Calculated properties

L12 MgAg3, relaxed using the r2SCAN functional; PBEsol + Boltzmann transport with a constant mean free path (remark: not checked against measurements); transverse orbital magnetoresistance Δρ/ρ at Bλ = 100 T nm (averaged over three axes): 2.4 %; transverse orbital magnetoresistance Δρ/ρ at Bλ = 1000 T nm (averaged over three axes): 40 %; longitudinal orbital MR ratio [ρ(B) − ρ(0)]/ρ(0) at Bℓ = 100 T nm, three-axis mean: 1.0 %; longitudinal orbital MR ratio [ρ(B) − ρ(0)]/ρ(0) at Bℓ = 1000 T nm, three-axis mean: 14 %
S6 Sn1 Ta3 (space group #193), relaxed using the r2SCAN functional; HSE06 + Boltzmann transport with a constant mean free path (remark: not checked against measurements); transverse orbital magnetoresistance Δρ/ρ at Bλ = 100 T nm (averaged over three axes): 2.6 %; transverse orbital magnetoresistance Δρ/ρ at Bλ = 1000 T nm (averaged over three axes): 53 %; longitudinal orbital MR ratio [ρ(B) − ρ(0)]/ρ(0) at Bℓ = 100 T nm, three-axis mean: 0.050 %; longitudinal orbital MR ratio [ρ(B) − ρ(0)]/ρ(0) at Bℓ = 1000 T nm, three-axis mean: 0.32 %
In1 Pd5 Se1 (space group #123), relaxed using the r2SCAN functional; HSE06 + Boltzmann transport with a constant mean free path (remark: not checked against measurements); transverse orbital magnetoresistance Δρ/ρ at Bλ = 100 T nm (averaged over three axes): 1.3 %; transverse orbital magnetoresistance Δρ/ρ at Bλ = 1000 T nm (averaged over three axes): 38 %; longitudinal orbital MR ratio [ρ(B) − ρ(0)]/ρ(0) at Bℓ = 100 T nm, three-axis mean: 0.40 %; longitudinal orbital MR ratio [ρ(B) − ρ(0)]/ρ(0) at Bℓ = 1000 T nm, three-axis mean: 12 %
Ca2 Cd1 Pt2 (space group #71), relaxed using the r2SCAN functional, a the shortest axis and c the longest; PBEsol + Boltzmann transport with a constant mean free path (remark: not checked against measurements); transverse orbital magnetoresistance Δρ/ρ at Bλ = 100 T nm (averaged over three axes): 0.84 %; transverse orbital magnetoresistance Δρ/ρ at Bλ = 1000 T nm (averaged over three axes): 26 %; longitudinal orbital MR ratio [ρ(B) − ρ(0)]/ρ(0) at Bℓ = 100 T nm, three-axis mean: 0.35 %; longitudinal orbital MR ratio [ρ(B) − ρ(0)]/ρ(0) at Bℓ = 1000 T nm, three-axis mean: 8.5 %
In2 N1 Sr4 (space group #141), relaxed using the r2SCAN functional; r²SCAN + Boltzmann transport with a constant mean free path (remark: not checked against measurements); transverse orbital magnetoresistance Δρ/ρ at Bλ = 100 T nm (averaged over three axes): 3.6 %; transverse orbital magnetoresistance Δρ/ρ at Bλ = 1000 T nm (averaged over three axes): 97 %; longitudinal orbital MR ratio [ρ(B) − ρ(0)]/ρ(0) at Bℓ = 100 T nm, three-axis mean: 0.85 %; longitudinal orbital MR ratio [ρ(B) − ρ(0)]/ρ(0) at Bℓ = 1000 T nm, three-axis mean: 6.5 %
Ga1 Lu1 Ni1 (space group #62), r2SCAN-relaxed structure, b < a < c; r²SCAN + Boltzmann transport with a constant mean free path (remark: not checked against measurements); transverse orbital magnetoresistance Δρ/ρ at Bλ = 100 T nm (averaged over three axes): 2.2 %; transverse orbital magnetoresistance Δρ/ρ at Bλ = 1000 T nm (averaged over three axes): 46 %; longitudinal orbital MR ratio [ρ(B) − ρ(0)]/ρ(0) at Bℓ = 100 T nm, three-axis mean: 1.2 %; longitudinal orbital MR ratio [ρ(B) − ρ(0)]/ρ(0) at Bℓ = 1000 T nm, three-axis mean: 23 %
Ag2 Lu1 (space group #139), relaxed using the r2SCAN functional; r²SCAN + Boltzmann transport with a constant mean free path (remark: not checked against measurements); transverse orbital magnetoresistance Δρ/ρ at Bλ = 100 T nm (averaged over three axes): 0.83 %; transverse orbital magnetoresistance Δρ/ρ at Bλ = 1000 T nm (averaged over three axes): 21 %; longitudinal orbital MR ratio [ρ(B) − ρ(0)]/ρ(0) at Bℓ = 100 T nm, three-axis mean: 0.29 %; longitudinal orbital MR ratio [ρ(B) − ρ(0)]/ρ(0) at Bℓ = 1000 T nm, three-axis mean: 11 %
Ba3 Sn5 (space group #63), r2SCAN-relaxed structure, b < a < c; LAK + Boltzmann transport with a constant mean free path (remark: not checked against measurements); transverse orbital magnetoresistance Δρ/ρ at Bλ = 100 T nm (averaged over three axes): 2.9 %; transverse orbital magnetoresistance Δρ/ρ at Bλ = 1000 T nm (averaged over three axes): 77 %; longitudinal orbital MR ratio [ρ(B) − ρ(0)]/ρ(0) at Bℓ = 100 T nm, three-axis mean: 1.6 %; longitudinal orbital MR ratio [ρ(B) − ρ(0)]/ρ(0) at Bℓ = 1000 T nm, three-axis mean: 28 %